[r²SCAN+rVV10] InLa9Te14 [P1]: formation energy from the elements = -1.71 eV/atom